DFT results

Crystal & Space group & Case & Functional & Remark & ΔE_sub [eV] \\
\hline
indium aluminum nitride (InAl3N4) & #4 & substitutional silicon impurity at the nitrogen site (SiN) (site 1 of 4), 1 out of 16 & DFT-PBEsol & - & 6.59 \\
Nb4WC2N3 & #156 & substitutional fluorine impurity at the carbon site (FC) (site 1 of 2), 1 out of 8 & r2SCAN+rVV10 & - & -2.41 \\
nickel cobalt germanide (NiCo2Ge2) & #51 & substitutional arsenic impurity at the germanium site (AsGe) (9-fold site), 1 out of 12 & DFT-HSE06 & doubtful: it includes the strain energy of another functional's geometry & 0.17 \\
Nb5B2P & Fmmm & C substituting for P, 1 in 4 & PET-OMat-S (machine-learned potential) & - & 3.10 \\
IrSF & - & substitutional nickel impurity at the iridium site (NiIr) in a sheet, 1 out of 12 & DFT-r2SCAN & - & -0.22 \\
Be2SnGeAs4 & #82 & substitutional silicon impurity at the germanium site (SiGe), 1 out of 4 & SCAN+rVV10 & doubtful: it includes the strain energy of another functional's geometry & -0.17 \\
zirconium nickel silicide (ZrNi2Si2) & #139 & substitutional aluminum impurity at the nickel site (AlNi), 1 out of 10 & mBEEF & doubtful: it includes the strain energy of another functional's geometry & 0.86 \\
Al6C3N2 & #166 & substitutional hydrogen impurity at the carbon site (HC) (4-fold site), 1 out of 9 & PET-MAD-S 1.6+D3(BJ) (machine-learned potential) & - & 1.88 \\